The sulfur–hydrogen complex (S_O–H_i) in m-HfO2 (net charge +3, at the O lattice position having 3 Hf atoms 2.04 to 2.14 Å away) was studied in r2SCAN, where its O Bader charge (one atom, 3.7 Å from the defect center) equals -1.30 e, its O Bader charge (one atom, 3.8 Å from the defect center) equals -1.30 e, its O Bader charge (one atom, 4.2 Å from the defect center) equals -1.35 e, its O Bader charge (one atom, 4.4 Å from the defect center) equals -1.36 e and its O Bader charge (one atom, 5.3 Å from the defect center) equals -1.33 e.
The reaction Al (adatom) + In (top layer) → Al (top layer) + In (adatom) (incorporation of an adatom) on clean InAs(110) (1.57 nm² cell) was studied in r2SCAN+rVV10 (remark: not checked against measurements), where its incorporation energy (negative if favorable) equals -0.96 eV.
N at the O site near the GaN(0001) interface with Al2O3 on top (2.7 Å into the amorphous Al2O3 from interface 1, the Ga face, (0001), of GaN against Al2O3, at a site bonded to 3 Al, Fermi level at the VBM of GaN, against N2 molecules and O2 molecules) was studied in HSE06 (remark: one site in one model; not checked against measurements), where its defect formation energy in charge state 0 equals 4.92 eV and its defect formation energy in charge state -1 equals 6.39 eV.
Within RPBE on rescaled r2SCAN geometries, an isolated 0.75 nm thick (101) slab of W2N (tungsten nitride) in I41/amd (slab of 12 atomic layers with two tungsten-terminated surfaces, each cleaved 0.94 Å above the subsurface N/W layer) (remark: functionals differ widely on its moments) is found to have a largest atomic moment, m_max of 0.10 μB, a minimum local magnetic moment (negative if antiparallel to the largest) of -0.02 μB and a Σμ_i over all atoms in the 12-atom cell of 0.20 μB.
the bond scission step AlCl3* → AlCl2* + Cl* on the Al/Ir-terminated (110) facet of IrAl decorated with Al adatoms at 3.9 nm⁻² (surface cell area 1.02 nm²) was studied in harmonic transition-state theory on r2SCAN+rVV10//rev-vdW-DF2 (remark: the same calculation in rev-vdW-DF2 missed its lab check on clean surfaces' barriers; it may split as it lands; may be too fast, as any rise to the separated fragments isn't counted), where its decadic logarithm of the forward rate coefficient in s⁻¹ at 200 °C equals 5.1, its decadic logarithm of the forward rate coefficient in s⁻¹ at 300 °C equals 6.5 and its decadic logarithm of the forward rate coefficient in s⁻¹ at 400 °C equals 7.4.
Within r2SCAN+rVV10, the reaction HF(g) → HF(surface, split or whole) on rearranged m-ZrO2(001) slab with HF adsorbed on the bare surface at an areal density of 8.4 nm⁻² (1.07 nm² surface cell) (remark: not checked against measurements; a rebuilt layer, which a real surface needn't reach) is found to have a mean differential reaction energy over the range from zero to this coverage of -1.92 eV and a mean reaction energy between 5.6 nm⁻² and this coverage of -1.44 eV.
Within r2SCAN, I bound to the N vacancy in HfN (hafnium nitride) in Fm-3m (iodine with 6 Hf and 12 N in its coordination shell) (remark: not checked against measurements; the lowest interstitial has a host atom off its site, which may take a high barrier to reach; the small cell strains the interstitial, raising its energy; the small cell strains the trapped impurity, raising its energy) is found to have a ZPE-uncorrected E_bind(I_i–vacancy) with attraction taken as positive of 5.68 eV and an E_bind(I_i–vacancy) incl. ZPE (attraction positive) of 5.68 eV.
Within HSE06, a Ge atom (bonded to 3 Si at 2.37 to 2.55 Å; 2.2 Å from the defect's centre; 3.3 Å into the Si0.75Ge0.25 from the Si0.75Ge0.25/SiO2 interface at the channel's upper face) at a Si vacancy (charge 0; 1.7 Å into the Si0.75Ge0.25 from the Si0.75Ge0.25/SiO2 interface at the channel's upper face) in a stack of HfO2/SiO2/strained-Si0.75Ge0.25(001) stack (Si in-plane lattice parameter) (remark: one small model of the interface; the alloy is an ordered stand-in; atoms move off their sites) is found to have a germanium partial atomic charge (IAO scheme, ground state) of -0.08 e.
A Ga atom (with a share of the trapped electrons; neighbours O at 1.94, 1.96 and 1.98 Å; nearest metal Ga at 2.87 Å; 1.65 Å from the defect) at an O vacancy (charge 0; the missing O was bonded to 3 Ga; nearest metals Ga at 1.6 Å, Ga at 1.7 Å, Ga at 2.1 Å, Zn at 2.8 Å and Ga at 3.0 Å) in a-GaZnO (Ga:Zn = 5:1) was studied in r2SCAN (remark: such values missed their lab check; a learned potential made the glass), where its quadrupole interaction constant C_Q of the ⁷¹Ga nucleus equals -29.6 MHz and its asymmetry parameter of the nuclear quadrupole interaction equals 0.26.
Pmc21 MgZnO2 doped with 2.6×10^21 cm^-3 Ge on Mg sites (12.5% substitution) (ordered alloy, neutral dopants in a periodic supercell, undoped r2SCAN lattice parameters, without SOC) was studied in HSE06 on r2SCAN geometries (remark: not checked against measurements; the host is distorted throughout the cell), where its relative conduction band velocity at E_F assuming one electron per dopant (doped over undoped, with the dopant-array band-folding correction) equals 0.77, its spectral weight retained by the unfolded CB at the energy that one electron per dopant would fill it to equals 77 %, its germanium admixture in the conduction band at the level reached if each dopant gave one electron equals 8.0 % and its contribution of the replaced host atom to the conduction band before doping, at the Fermi level for one electron per dopant equals 1.1 %.
Within optB86b-vdW on r2SCAN geometries, sodium diffusing by the vacancy mechanism in Ni2Al3 intermetallic in P-3m1 (Al sublattice, paired with V_Al, rich limits at the elemental references or the onset of spontaneous vacancy formation, other compounds not considered) (remark: the same calculation in r2SCAN missed its lab check; an upper bound; diffusion in real samples may be far faster) is found to have a Q with thermal equilibrium vacancies (Ni-rich limit) of 2.52 eV and a Q with thermal equilibrium vacancies (Al-rich limit) of 3.55 eV.
Within PBEsol, the band of the skeletal bend at CH bonded to two C and Ru (mixed with the bend of CH bonded to two C and Ru; skeletal bend at Ru bonded to four Al and five C; the higher in wavenumber of 2 such; 2 modes per cell) at the reacting site after the step RuCp2 → Ru(C5H5)* + C5H5* on clean Al(111) surface (cell area 1.1 nm²) (remark: not checked against measurements; the product may have lower forms) is found to have a per-cell infrared absorption intensity for light polarized normal to the surface of 0.0 km/mol.